First-principles data

Q: What does B3LYP-D4/C-PCM with no outer waters give for aqueous [TeO(C2O4)(OH)3]⁻ (distorted octahedral, singlet, ligand bound by 2 carboxyl O; ligand, in any protonation state: oxalate)?
A: The maximum harmonic vibrational wavenumber is 3720 cm^-1.

Task: estimate the B3LYP-D4/C-PCM with no outer waters result for [Ru(HO2)2(H2O)4]⁺(aq) (octahedral, doublet, ligand bound by 2 O, protonated at O ×2; ligand, in any protonation state: peroxide).
Answer: maximum harmonic vibrational wavenumber 3807 cm^-1

Task: estimate the B3LYP-D4/C-PCM with no outer waters result for [Ru(C2H3O2)(OH)(H2O)4]⁺(aq) (octahedral, doublet, ligand bound by 1 carboxyl O; ligand, in any protonation state: acetate) (remark: a structure keeps a stray imaginary mode).
Answer: maximum harmonic vibrational wavenumber 3806 cm^-1

Q: What does B3LYP-D4/C-PCM with no outer waters give for [Au(NH2OH)(H2O)]⁺(aq) (linear, singlet, ligand bound by 1 amine N, protonated at O on N; ligand, in any protonation state: hydroxylamine)?
A: The maximum harmonic vibrational wavenumber is 3775 cm^-1.